| formula | space group | functional | energy of formation [eV per atom] |
|---|---|---|---|
| Mg5ZnS5Se | R3, no. 146 | DFT-r2SCAN | -1.50 |